Calculated properties

compound & space group & case & method & result \\
\hline
Ce$_2$AlB$_9$ & Cmmm & U: 5, valence: 3 & r2SCAN+U, with Ce³⁺ and U = 5 eV & r2SCAN+U energy of the highest occupied 4f state -3.7 eV; lowest-lying empty 4f level position calculated with r2SCAN + Hubbard U 1.9 eV \\
Gd2MnFeC4 & Pmm2 & U: 5, valence: 3 & r2SCAN+U, with Gd³⁺ and U = 5 eV & r2SCAN+U energy of the highest occupied 4f state -7.8 eV; lowest-lying empty 4f level position calculated with r2SCAN + Hubbard U 3.9 eV \\
YbCd2P2 & P-3m1 & U: 7, valence: 2 & r2SCAN+U, with Yb²⁺ and U = 7 eV & r2SCAN+U energy of the highest occupied 4f state -1.3 eV \\
Ho$_2$NBr$_3$ & C2/m & U: 5, valence: 3 & r2SCAN+U, with Ho³⁺ and U = 5 eV & r2SCAN+U energy of the highest occupied 4f state -4.2 eV; lowest-lying empty 4f level position calculated with r2SCAN + Hubbard U 3.7 eV \\
LiTbMgHg$_4$ & I$\bar{4}$m2 & U: 5, valence: 3 & r2SCAN+U, with Tb³⁺ and U = 5 eV & r2SCAN+U energy of the highest occupied 4f state -4.8 eV; lowest-lying empty 4f level position calculated with r2SCAN + Hubbard U 1.4 eV \\
Sr$_2$YbNbO$_6$ & P2$_1$/c & U: 5, valence: 3 & r2SCAN+U, with Yb³⁺ and U = 5 eV & r2SCAN+U energy of the highest occupied 4f state -2.2 eV; lowest-lying empty 4f level position calculated with r2SCAN + Hubbard U 3.6 eV \\
TmAgF$_4$ & Pmn2$_1$ & U: 5, valence: 3 & r2SCAN+U, with Tm³⁺ and U = 5 eV & r2SCAN+U energy of the highest occupied 4f state -3.0 eV; lowest-lying empty 4f level position calculated with r2SCAN + Hubbard U 3.1 eV \\
orthorhombic EuHfO$_3$ & - & U: 5, valence: 2 & r2SCAN+U, with Eu²⁺ and U = 5 eV & r2SCAN+U energy of the highest occupied 4f state 2.3 eV; lowest-lying empty 4f level position calculated with r2SCAN + Hubbard U 13.1 eV \\